Simulation summary

Q: What does ωB97M-V/SMD//B3LYP-D4 give for the intermediate for In-As bond breaking in In(OH)2(H2O)-AsH2, a molecular cluster model of InAs, under acid hydrolysis by H3O⁺ in water (no further explicit waters, etchant at 1 mol/L, hydrolysis; at this point: with the bond whole and no new group other than water on the metal)?
A: The In-As Wiberg bond order (bond to the leaving group) is 0.62, the IAO net charge q(In) of the central atom is 1.49 e and the leaving-arsenic IAO charge is 0.34 e.